Computed values

HfZrBr7Cl (space group P1) was studied in PBE+D3(BJ) (remark: doubtful), where its me* equals 4.83 m_e.
Au replacing Ni in CoNi3Si8 (space group Pm-3m, no. 221) (substituted fraction x = 1/6) was studied in r2SCAN meta-GGA (remark: doubtful: it includes the strain energy of another functional's geometry), where its substitutional energy equals 2.91 eV.
The (010) surface of monoclinic HfO2 (space group P21/c) (7.8 Å film) was studied in AM05, where its valence band maximum below the vacuum level equals 3.55 eV.
WMoTe4 (space group Pmma) was studied in r2SCAN+rVV10 (remark: doubtful), where its me* equals 0.47 m_e.
Br replacing Se (site 5 of 8) in TaWMo2Se8 (space group P3m1, no. 156) (substituted fraction x = 1/24) was studied in PBE+D3(BJ), where its a-axis length equals 3.314 Å, its lattice constant c equals 25.46 Å, its ⟨dNN⟩ (dopant site, 3-fold coordination) equals 2.638 Å and its lattice volume change on a per-atom basis equals 0.094 %.
A free-standing 2D crystal of FeOCl-type TiNBr (layer count 2) was studied in PET-OMat-S+D3(BJ) (machine-learned potential), where its energy of cleavage equals 0.29 J/m².
Within HSE06@PBE, a free-standing 2D crystal of ordered W0.5Mo0.5Se2 (space group Pmmn, no. 59) (layer number N = 1) is found to have a valence band maximum below the vacuum level of 5.32 eV.
Within DFT (PBEsol), TiNiGe2 (space group Pmn21, no. 31) is found to have an a-axis length of 3.872 Å, a lattice parameter b of 5.763 Å, a lattice constant c of 5.131 Å, a ρ of 7.304 g/cm³, an avg. NN distance rNN of 2.443 Å and a closest atom–atom distance of 2.402 Å.
Within DFT (PBEsol), a neutral vacant O site (site 5 of 6) in ordered Hf0.25Zr0.75O2 (space group Pmm2, no. 25) (24-atom supercell) is found to have a largest host-atom relaxation distance of 0.124 Å.
Within optB88-vdW, I substituting for Te (site 1 of 2) in Sn2SSeTe2 (space group P3m1) (1 in 8) is found to have a density of states within about 0.4 eV of the Fermi energy of 0.360 states/eV per atom.
InGaAsBi (space group R3m, no. 160) was studied in PET-OMAD-S (machine-learned potential), where its bulk modulus K equals 44 GPa.
The (11-20) surface of ZnSiN2 (space group R3m) (4.6 Å film) was studied in DFT (PBEsol), where its avg. NN distance rNN equals 1.742 Å, its height difference between the highest and lowest nuclei in the film equals 3.604 Å and its closest atom–atom distance equals 1.639 Å.
AlPO4(001) surface (space group P21, no. 4) (13.5-Å-thick slab) was studied in DFT (PBE), where its valence band maximum below the vacuum level equals 7.83 eV.
Fe(111) surface (space group Fm-3m, no. 225) (5.9-Å-thick slab) was studied in DFT (PBEsol) (remark: doubtful: the reference from which the result counts may be unsound), where its surface formation energy equals 3.06 J/m². Experiment gives Fe (phase not stated) a mean surface energy of 1.915 J/m² (at high temperature, zero creep).
ordered In0.75Al0.25P(11-20) surface (space group P3m1, no. 156) (10.2-Å-thick slab) was studied in PET-MAD-S 1.6 (machine-learned potential), where its surface formation energy equals 0.67 J/m².
Within HSE06@PBE, YAgTe2(100) surface (space group P-421m, no. 113) (13.8-Å-thick slab) is found to have a valence band maximum below the vacuum level of 5.74 eV.